Computed values

Within GGA-PBEsol, antipolar orthorhombic (Pbca) ZrO2 with Ba on 3.12% of the cation sites and compensating vacancies on 1.56% of the O sites (clamped to the polar phase's (001) plane at -2% biaxial strain, in its own lowest orientation, one quasi-random Zr31BaO63 cell) (remark: not checked against measurements) is found to have an energy relative to the polar Pca21 film of -39.3 meV per formula unit.
A free-standing 0.68 nm thick (110) film of Ir (Fm-3m) (5 atomic layers, with 9.5 F atoms/nm² adsorbed in an ordered layer on the top face) was studied in RPBE on rescaled r2SCAN geometries (remark: functionals differ widely on its moments), where its density of states at the Fermi level (per atom of the conductor) equals 1.62 states/(eV atom).
Within r²SCAN, an ordered alloy with Sb substituting for 1 of 16 Si atoms in Si (#227) (modeled as electrically neutral Si15Sb in a F-43m cell) is found to have a mean lattice constant a (of the host's cell) of 5.496 Å and a volume change per Sb atom (from the pure host) of 10.0 Å³.
Within r2SCAN+rVV10, Ti-site co-substituted SrTiO3 perovskite (1 Mg + 2 Ta, 4-f.u. cell) (minimum-energy configuration among those sampled, fully optimized, P-1 symmetry, a ≤ b ≤ c in pseudocubic notation) (remark: not checked against measurements; its symmetry isn't settled) is found to have a lattice constant a of 3.943 Å, a lattice constant b of 3.948 Å, a lattice constant c of 3.988 Å, a volume per formula unit of 62.07 Å³ and a mean bond angle at the anions that join octahedra of 169.1 degrees.
Within LAK on r2SCAN geometries, an In atom (neighbours O at 2.16, 2.16, 2.22 and 2.34 Å; H at 1.74 Å; nearest metal In at 3.15 Å; 1.74 Å from the defect) at an O vacancy holding one H (charge +1; as H on metal; the missing O was bonded to 1 In and 2 Ga; nearest metals In at 1.9 Å, Ga at 2.4 Å, Ga at 2.7 Å, Zn at 3.2 Å and Zn at 3.3 Å) in amorphous In-Ga-Zn oxide (In:Ga:Zn = 2:1:1) (remark: such values missed their lab check, which had only other elements; a learned potential made the glass) is found to have a quadrupole coupling C_Q of ¹¹⁵In of -398 MHz and a field-gradient asymmetry η of 0.58.
an isolated neutral Be–C atom pair (spin treatment: unrestricted, state: lowest found) was studied in scalar-relativistic ωB97M-V (remark: unlike r2SCAN's), where its net number of unpaired spins (1.4 Å apart) equals 2.
Within r²SCAN, an O atom (bonded to 1 In and 3 Ga; to 3 Ga without the defect; 2.66 Å from the defect) at interstitial H (charge -1; as H on metal; nearest metals Ga at 1.5 Å, Zn at 2.7 Å, Ga at 2.8 Å, Ga at 3.0 Å and In at 3.0 Å) in amorphous InGaZnO4 with a low mass density of 5.24 g cm⁻³ (remark: not checked against measurements; a learned potential made the glass; usually not the lowest form at this charge; without the cell's charged background, about 0.2 eV higher per unit of positive charge; with the core hole its sign may differ) is found to have an initial-state O 1s binding-energy shift (relative to its element's mean in the defect-free film) of 0.20 eV and an initial-state O 1s binding-energy shift (relative to the same atom without the defect) of -0.05 eV.
the gas-phase reaction V(NMe2)4 + H2O → V(NMe2)3(OH) + HNMe2 was studied in ωB97M-V//PBE0-D3(BJ) (remark: not checked against measurements), where its reaction enthalpy at 298 K equals -28.3 kJ/mol, its Gibbs energy of reaction at 298 K and 1 bar equals -41 kJ/mol, its Gibbs energy of reaction at 500 K and 1 bar equals -51 kJ/mol and its Gibbs energy of reaction at 700 K and 1 bar equals -61 kJ/mol.
interstitial B at the coincidence interface of C54 TiSi2(001) with Ta-terminated WC-type TaN(0001) (one solute atom per 1.38 nm², matched at 7:19 surface cells, rotated by 4.2°, TaN strained by -1.2% and -1.8%, with a the shortest axis and c the longest) was studied in r²SCAN (remark: not checked against measurements; an idealized interface, with no sites tried inside the TaN; the host has moments that may be an artifact), where its segregation energy from an interstitial site in bulk TiSi2 (negative if bound) (most stable site) equals -1.02 eV.
An In atom (with a share of the trapped electrons; neighbours O at 2.11, 2.23, 2.25 and 2.27 Å; nearest metal In at 2.83 Å; 3.62 Å from the defect) at interstitial H (charge -1; as a hydroxyl; nearest metals Ga at 2.4 Å, In at 2.8 Å, In at 3.0 Å, In at 3.1 Å and In at 3.1 Å) in amorphous In-Ga-Zn oxide (In:Ga:Zn = 10:1:1) was studied in HSE06 ΔSCF on r2SCAN geometries (remark: not checked against measurements; a learned potential made the glass; metals trap two of the electrons, and in HSE06 such forms are almost never as stable as charge +1; includes a lasting rearrangement of the glass; without the cell's charged background, about 0.2 eV higher per unit of positive charge), where its core-level In 3d binding-energy shift (relative to its element's mean in the defect-free film) equals -0.18 eV.
Within LDA, hexagonal wurtzite Al0.67Sc0.33N with 2.08% anion-site As doping (fully relaxed, single Al32Sc16N47As SQS) (remark: the same calculation in r2SCAN+rVV10 missed its lab check) is found to have an electromechanical coupling kt² of 22.3 %.
the surface reaction Ti(NH2)I_ads → Ti(NH)I_ads + H_ads on TiN(100), N/Ti termination was studied in optB88-vdW//rev-vdW-DF2 (remark: this method puts whole depositions too far uphill), where its reaction energy (each species adsorbed separately) equals 0.57 eV.
the CH2CHCC adsorbate on Mo(110) was studied in rev-vdW-DF2, where its shortest bond from adsorbate C to surface Mo equals 2.05 Å, its shortest bond from adsorbate H to surface Mo equals 2.07 Å, its longest C-C bond length within the adsorbate equals 1.48 Å and its longest C-H bond length within the adsorbate equals 1.15 Å.
Within rev-vdW-DF2//r2SCAN+rVV10, an inhibitor layer of hexafluoroacetylacetone (enol) (bound by Hhfac + OH* → C5HO2F6* + H2O) on amorphous HfO2 film surface with an areal OH density of 6.7/nm² (1.19 nm² of surface per supercell) (remark: r2SCAN+rVV10 missed its lab check on layers' densities and losses; one patch of a glass that a learned potential made) is found to have a saturation coverage (until sites run out or further molecules gain over 0.6 eV less than the first) of 2.5 molecules per nm².
As on O's site in MgO (Fm-3m) (charge -1) was studied in GGA-PBEsol, where its distance from As to Mg (the 6 nearest Mg) equals 2.28 Å and its stretching force constant between As and Mg (the 6 nearest Mg) equals 11.2 eV/Å².
wurtzite GaN with B on 4.17% of the cation sites ((0001) film at +3% biaxial strain, one quasi-random Ga46B2N48 cell) was studied in r2SCAN+rVV10, where its volume per cation site equals 23.08 Å³, its c/a ratio equals 1.559, its mean internal parameter u equals 0.3832 and its mean in-plane stress (positive if tensile) equals 12.3 GPa.
B-substituted wurtzite GaN (4.17% cation-site substitution) (fully relaxed, single Ga46B2N48 SQS) was studied in LDA (remark: not checked against measurements), where its static permittivity perpendicular to c (at fixed strain) equals 9.79 and its static permittivity along c (at fixed strain) equals 10.76.
Within rev-vdW-DF2, Ta(HI)NI3 adsorbed on N-terminated ε-TaN(10-11) (remark: some starts fell apart, so it may be short-lived) is found to have a net Bader charge on the adsorbate of -1.28 e, a work function change on adsorption (one adsorbate per 1.12 nm²) of 0.54 eV and a highest harmonic wavenumber of the adsorbate of 2087 cm-1.
Within HSE06-D3(BJ)//r2SCAN+rVV10, the reaction SiHCl3(g) → SiHCl2* + Cl* (dissociative adsorption) at the two atoms of one dimer (bare Si and bare Si) on H-covered silicon (001) surface with 2×1 periodicity, apart from the reaction site, containing one C atom in the nearest like top-layer site not bonded to the reaction site (slab model with a 2.36 nm² lateral cell) (remark: not checked against measurements) is found to have an adsorption energy before reaction (negative if bound) of -0.61 eV and a reaction energy (from the separated reactants to the product) of -2.66 eV.
A S dopant on an O site in alpha-quartz SiO2 (μ_tot(q = +2) = 0 μB, μ_tot(q = +1) = 1 μB) was studied in HSE (remark: it has rearranged away from the named sites; the same atoms are lower as another defect), where its transition level above valence band (+2/+1) equals 0.08 eV and its transition level below conduction band (+2/+1) equals 7.74 eV.
Within r²SCAN, a Ti atom (bonded to 5 N at 2.08 to 2.15 Å and 1 O at 2.14 Å; bonded to the added O; 2.1 Å into the electrode from the electrode's outer plane against the amorphous SiO2) at O on N's site (4.2 Å into the electrode from the electrode's outer plane against the amorphous HfO2) in a stack of TiN(001)/a-HfO2/a-SiO2/TiN(001) with 1.7 nm⁻² of excess O (remark: one small model of the interface) is found to have a Bader charge of Ti (ground state) of 1.81 e.
copper ad-atom on a single freestanding sheet of 2H-phase MoTe2 was studied in r2SCAN+rVV10, where its most stable charge with Fermi level in mid gap equals 1 e.
Within rev-vdW-DF2, the decomposition of surface-bound CH3C(CH)(CH3)NH2 to surface-bound CH3C(C)(CH3)NH2 and hydrogen adatom on Rh(111) (remark: not checked against measurements) is found to have a reaction energy (each species adsorbed separately) of -0.30 eV.
Within r²SCAN, an O atom (bonded to 3 In and 1 Zn; 3.77 Å from the defect) at interstitial H (charge -1; as H on metal; nearest metals Zn at 1.8 Å, In at 1.9 Å, Zn at 2.5 Å, In at 2.7 Å and Ga at 3.3 Å) in amorphous oxide with a metal composition of In:Ga:Zn = 3:1:2 (remark: not checked against measurements; a learned potential made the glass; usually not the lowest form at this charge; includes a lasting rearrangement of the glass; without the cell's charged background, about 0.2 eV higher per unit of positive charge; with the core hole its sign may differ) is found to have an initial-state O 1s binding-energy shift (relative to its element's mean in the defect-free film) of 0.54 eV and an initial-state O 1s binding-energy shift (relative to the same atom without the defect) of 0.06 eV.